YBaB12 (P4/mmm), neutral yttrium self-interstitial, periodic cell with 28 atoms by r²SCAN+rVV10+SOC => average DOS within approximately ±0.4 eV of the Fermi level 0.140 states/eV per atom
Ge9C (Cm), neutral Ge vacancy (site 4 of 5), 30-atom cell by r²SCAN => average DOS within approximately ±0.4 eV of the Fermi level 0.208 states/eV per atom